r2SCAN+rVV10 run on film of ZnSnP2(100) [I-42d] on AlP(100) [F-43m], fit 2 (remark: not checked against measurements) finished: VBO (ZnSnP2 relative to AlP) = 0.70 eV, CBO (ZnSnP2 relative to AlP) = 0.11 eV
r2SCAN+rVV10 with HSE06 band edges run on C2/m In2Si2O7(010) on P-4m2 HgCdTe2(100) [zincblende (110)] finished: VBO (In2Si2O7 relative to HgCdTe2) = -2.94 eV, CBO (In2Si2O7 relative to HgCdTe2) = 1.41 eV